Calculated properties

## As dangling bond (backed by one Al, one Ga and one In) near the interface of Al2O3 on As-terminated In0.5Ga0.5As(001), 1.0 Å into the In0.5Ga0.5As from interface 2, the lower As-terminated (001) face of In0.5Ga0.5As against Al2O3, total charge 0, reaction: As• + H2S → As-SH + H
HISS results
remark: one path at one site in one model; the released atom ends up bonded, not free; an end point may not be fully relaxed; the end is hardly a minimum; the path dips below its start; not checked against measurements
reaction energy: -0.13 eV